Q: What does PBEsol give for the v_{V}[0] defect in TiVO₄ (Pmc2₁, no. 26) (cell size N_atoms = 24)?
A: The electronic density of states near the Fermi level (within about 0.4 eV) is 0.072 states/eV per atom, the spin polarization near the Fermi level is -32.09 %, the net spin magnetic moment per cell is 1 μ_B and the maximum spin magnetic moment on a single atom is 0.548 μ_B.